Simulation summary

reaction Al(C2H5)(acac)* → Al(C2H5)* + acac* on Al/Cu-terminated η2-CuAl(001) (axes b < c < a), acac: acetylacetonate by rev-vdW-DF2 -> r(Al···O) of the scissile bond in the transition structure 3.10 angstrom, magnitude of the TS imaginary frequency with the slab atoms held fixed 49 cm^-1, ΔE_ZPE‡ for the forward reaction -0.03 eV
deligation of acetylacetonate, Al(acac)(CH3)* → Al(CH3)* + acac*, on Al-terminated Ni2Al3(10-11), acac: acetylacetonate by rev-vdW-DF2 (remark: the barrier may be too low, as DFT didn't follow the whole path; DFT didn't follow the whole path) -> r(Al···O) of the scissile bond in the transition structure 2.67 angstrom, magnitude of the TS imaginary frequency with the slab atoms held fixed 79 cm^-1, net Bader charge of the adsorbate at the transition state -1.94 e, ΔE_ZPE‡ for the forward reaction -0.04 eV